- NiCr2Te4 (C2/m), (001) slab, film 17.9 angstroms in thickness: DFT (PBE) net magnetization 0.82 μB per atom